First-principles data

Ba3SrNb2O9 (P-3m1), Se substituting for Nb, 1 in 4 by r2SCAN+rVV10 → total spin moment per cell 1 Bohr magnetons, maximum atom-resolved spin moment 0.175 Bohr magnetons